Simulation summary

r²SCAN gives an O atom (bonded to 3 Ga; 3.62 Å from the defect) at an O vacancy holding one H (charge -1; as H on metal; the missing O was bonded to 4 Ga; nearest metals Ga at 1.2 Å, Ga at 1.5 Å, Ga at 3.2 Å, Ga at 3.4 Å and Ga at 3.4 Å) in amorphous Ga₂O₃ (remark: not checked against measurements; a learned potential made the glass; metals trap two of the electrons, and in HSE06 such forms are almost never as stable as charge +1; without the cell's charged background, about 0.2 eV higher per unit of positive charge; with the core hole its sign may differ) an initial-state O 1s binding-energy shift (relative to its element's mean in the defect-free film) of 0.17 eV and an initial-state O 1s binding-energy shift (relative to the same atom without the defect) of -0.13 eV.
r²SCAN gives an O atom (bonded to 3 In; 2.76 Å from the defect) at an O vacancy holding one H (charge -1; as H on metal; the missing O was bonded to 2 In and 2 Zn; nearest metals Zn at 1.8 Å, In at 2.1 Å, Zn at 2.1 Å, In at 2.4 Å and Ga at 3.3 Å) in amorphous InGaZnO₄ quenched at 270 K/ps (remark: not checked against measurements; a learned potential made the glass; it may ionize in a larger cell; metals trap two of the electrons, and in HSE06 such forms are almost never as stable as charge +1; without the cell's charged background, about 0.2 eV higher per unit of positive charge; with the core hole its sign may differ) an initial-state O 1s binding-energy shift (relative to its element's mean in the defect-free film) of -0.43 eV and an initial-state O 1s binding-energy shift (relative to the same atom without the defect) of 0.17 eV.
r²SCAN gives an O atom (bonded to 2 In and 2 Zn; 3.18 Å from the defect) at an O vacancy holding one H (charge +1; as H on metal; the missing O was bonded to 2 In and 2 Zn; nearest metals Zn at 1.8 Å, In at 2.2 Å, In at 2.4 Å, Zn at 2.6 Å and Zn at 3.0 Å) in amorphous In-Zn oxide (In:Zn = 1:3) (remark: not checked against measurements; a learned potential made the glass; without the cell's charged background, about 0.2 eV higher per unit of positive charge; with the core hole its sign may differ) an initial-state O 1s binding-energy shift (relative to its element's mean in the defect-free film) of 0.57 eV and an initial-state O 1s binding-energy shift (relative to the same atom without the defect) of 0.19 eV.
r²SCAN predicts that an O atom (bonded to 2 Ga and 1 Zn; 2.84 Å from the defect) at an O vacancy holding two H (charge +2; as one H on metal and a hydroxyl; the missing O was bonded to 1 In, 2 Ga and 1 Zn; nearest metals Zn at 1.8 Å, In at 2.0 Å, Ga at 2.4 Å, Ga at 2.8 Å and Ga at 3.2 Å) in amorphous oxide with a metal composition of In:Ga:Zn = 1:2:1 (remark: not checked against measurements; a learned potential made the glass; includes a lasting rearrangement of the glass; without the cell's charged background, about 0.2 eV higher per unit of positive charge; with the core hole its sign may differ) has an initial-state O 1s binding-energy shift (relative to its element's mean in the defect-free film) of 0.38 eV and an initial-state O 1s binding-energy shift (relative to the same atom without the defect) of 0.30 eV.